formula, symmetry, theory, mean distance from S to its 6 nearest neighbours [Å]
Cd2SSe, C2/m, GGA-PBE, 2.779